the reaction SiFI2* → SiFI* + I* on Ru/Si-terminated CsCl-type RuSi(110) by optB88-vdW//rev-vdW-DF2 (remark: the same calculation in rev-vdW-DF2 missed its lab check) => E_a from the adsorbed reactant 0.32 eV
the reaction CH3CH2CHC* → CH3CHCHC* + H* on Al/Rh-terminated RhAl(110) by r2SCAN+rVV10//rev-vdW-DF2 (remark: the same calculation in rev-vdW-DF2 missed its lab check) => E_a from the adsorbed reactant 0.85 eV
reaction Rh(EtCp)(chd)* → Rh(cyclo[C(CHCH3)CHCHCHCH])(chd)* + H* on Rh(111) precovered with 10.2 H per nm², 1.57 nm² cell, chd: 1,3-cyclohexadiene by RPBE//rev-vdW-DF2 (remark: the reactant is unbound in this method, so this means little) => E_a from the adsorbed reactant 0.89 eV
surface reaction Al(N(CH3)2)I(ads) → Al(N(CH3)2)(ads) + I(ads) on Al3Ta(110) with Al termination by optB88-vdW//rev-vdW-DF2 (remark: the same calculation in rev-vdW-DF2 missed its lab check; the top lies below the separated reactants or products) => E_a from the adsorbed reactant 0.64 eV
the reaction NH3* → NH2* + H* on Mo(110) precovered with 1.1 PhEt per nm², 1.75 nm² cell, PhEt: ethylbenzene by optB88-vdW//rev-vdW-DF2 (remark: the same calculation in rev-vdW-DF2 missed its lab check on clean surfaces' barriers) => E_a from the adsorbed reactant 0.82 eV, reverse activation barrier from the separately adsorbed products 1.66 eV
reaction Ru(chd)(CO)3* → Ru(CO)3* + chd* on Ru(0001) precovered with 7.5 H per nm², 1.59 nm² cell, chd: 1,3-cyclohexadiene by r2SCAN+rVV10//rev-vdW-DF2 (remark: the same calculation in rev-vdW-DF2 missed its lab check on clean surfaces' barriers; DFT didn't follow the whole path) => E_a from the adsorbed reactant 1.88 eV, TS energy vs. gas-phase reactant -2.27 eV
elementary step SiH3I* → SiH3* + I* at the Si/Ti-terminated (0001) surface of Ti5Si3 by RPBE//rev-vdW-DF2 (remark: its magnetic state may differ from rev-vdW-DF2's; the program warned about an electronic state; an adsorbate has partly split; it probably has a faster way to split) => E_a from the adsorbed reactant 0.42 eV
the reaction Si2H6* → SiH3SiH2* + H* on Ni/Si-terminated NiSi(111) precovered with 2.6 Si per nm², 1.16 nm² cell by rev-vdW-DF2 (remark: this method missed its lab check on clean surfaces' barriers) => E_a from the adsorbed reactant 0.24 eV, reverse activation barrier from the separately adsorbed products 1.02 eV, TS energy vs. gas-phase reactant -0.15 eV
dissociation step *Al(C2H5)2 → *Al(C2H5) + *C2H5 on the (110) facet of IrAl terminated by both Al and Ir by optB88-vdW//rev-vdW-DF2 (remark: the same calculation in rev-vdW-DF2 missed its lab check) => E_a from the adsorbed reactant 0.34 eV
reaction Al(Me-amd)* → Al* + Me-amd* on Ir(111), Me-amd: N,N'-dimethylacetamidinate by RPBE//rev-vdW-DF2 => E_a from the adsorbed reactant 1.70 eV
dissociation of Al(Me-amd)I* into Al(Me-amd)* and I* on Al/Sc-terminated Al3Sc(111), Me-amd: N,N'-dimethylacetamidinate by RPBE//rev-vdW-DF2 (remark: the top lies below the separated reactants or products) => E_a from the adsorbed reactant -0.01 eV
dissociation step *Ti(NH)F3 → *TiF3 + *NH on the (100) facet of TiN terminated by both N and Ti by RPBE//rev-vdW-DF2 => E_a from the adsorbed reactant 2.49 eV